single S atom inserted into amorphous Ti35Al15N50, cell average, θ = 1/2 at the most stable site, in equilibrium with ideal-gas triplet S2 / RPBE on rescaled r2SCAN geometries (remark: not checked against measurements; a site's energy may be too low, if the glass itself settled; a most stable site has a host atom moved to another place, and a lower one may have been missed; the glass itself settled at a site, which makes this unsure; a learned potential made the glass) / base-10 logarithm of the gas pressure in bar at 25 °C: -59.5 / base-10 logarithm of the gas pressure in bar at 100 °C: -45.6 / base-10 logarithm of the gas pressure in bar at 400 °C: -21.0
single F atom inserted into amorphous Ru50Ta50, averaged over structural models, half occupation of the deepest site at equilibrium with ideal-gas F2 / RPBE on rescaled r2SCAN geometries (remark: not checked against measurements; a learned potential made the glass) / base-10 logarithm of the gas pressure in bar at 25 °C: -43.7 / base-10 logarithm of the gas pressure in bar at 100 °C: -33.2 / base-10 logarithm of the gas pressure in bar at 400 °C: -14.7
single Cl atom inserted into amorphous Ru70Ta30, averaged over structural models, half occupation of the deepest site at equilibrium with ideal-gas Cl2 / PBEsol on rescaled r2SCAN geometries (remark: not checked against measurements; a most stable site has a host atom moved to another place, and a lower one may have been missed; a learned potential made the glass) / base-10 logarithm of the gas pressure in bar at 25 °C: 34.0 / base-10 logarithm of the gas pressure in bar at 100 °C: 29.1 / base-10 logarithm of the gas pressure in bar at 400 °C: 20.2